DFT results

compound	system	functional	remark	⟨ε^S⟩, static relative permittivity	film k value (static, out-of-plane, fixed strain)	average high-frequency dielectric constant ε∞	κ along the long axis a (static, fixed strain)	clamped static relative permittivity along b	ε33^S (static, polar axis c)
HfO2:Ca (Pca2₁, 3.12% cation-site substitution, 1.56% of O sites vacant for charge balance)	(111) film, biaxial strain ε = -1%, one quasi-random cation arrangement in a Hf31CaO63 cell	DFT (LDA)	not checked against measurements	20.5	21.5	5.10	18.4	22.1	21.1